Crystal	Space group	System	Theory	Remark	Result
dissociation of BHN(C(CH₃)(NCH₃))(CH₃)* into Me-amd* and BH* on Ru(101̄1)	-	Me-amd: N,N'-dimethylacetamidinate	rev-vdW-DF2	not checked against measurements	reaction energy relative to isolated adsorbed species, without coadsorbate interactions -0.08 eV
IrAl	Pm-3m	Fe migration by the vacancy mechanism, on Al's site, paired with a vacancy of Al	optB86b-vdW on r²SCAN geometries	not checked against measurements	binding energy of the solute–vacancy pair (positive values mean binding) -0.08 eV